When LaAgSb2O5 [P-1] is calculated with r²SCAN+rVV10, the formation energy per atom is -1.92 eV/atom. When AlTiTaN4 [C2/m] is calculated with r2SCAN, the formation energy per atom is -1.44 eV/atom. When sinoite (disilicon dinitride oxide) is calculated with r2SCAN, the formation energy per atom is -1.83 eV/atom. In the lab, Si2ON2 (Cmc21) shows a formation enthalpy of -925 kJ/mol (sinoite, 298.15 K). When CuNi2CrO6 [P21/m] is calculated with r²SCAN+U, the formation energy per atom is -1.30 eV/atom. When Y4InN5 [P3m1] is calculated with r2SCAN, the formation energy per atom is -1.56 eV/atom. We ran r²SCAN+rVV10 on MgZnGe2As4 [I-4] and found that its formation energy per atom is -0.27 eV/atom. When Sr2CoPd6 [Fm-3m] is calculated with r2SCAN, the formation energy per atom is -0.35 eV/atom. When Ag2TiNbS4 [P3] is calculated with r²SCAN+rVV10, the formation energy per atom is -1.03 eV/atom.